Computed values

Within HSE06 on r2SCAN geometries, an O atom (neighbours Ga at 1.89 Å (which has 4 O), Zn at 1.92 Å (3 O), Zn at 2.06 Å (4 O), Zn at 2.29 Å (4 O); 2.72 Å from the defect) at an O vacancy (charge +2; the missing O was bonded to 1 Ga and 3 Zn; nearest metals Zn at 2.0 Å, Zn at 2.4 Å, Zn at 2.6 Å, Ga at 2.6 Å and Zn at 3.0 Å) in amorphous GaZnO_x (Ga/Zn = 1/5) (remark: such values missed their lab check; a learned potential made the glass) is found to have a quadrupole coupling C_Q of ¹⁷O of 3.10 MHz and a field-gradient asymmetry η of 0.60.
Within harmonic transition-state theory on rev-vdW-DF2, the reaction CH3NC(CH3)NCH2O* → CH3NC(CH3)NCH2* + O* on Cu(111) (remark: this method missed its lab check on barriers) is found to have a log10 of the forward rate constant in s⁻¹ (200 °C) of 2.8, a log10 of the forward rate constant in s⁻¹ (300 °C) of 4.5, a log10 of the forward rate constant in s⁻¹ (400 °C) of 5.8 and a log10 of the backward rate constant in s⁻¹ (300 °C, per site at unit coverages) of 10.1.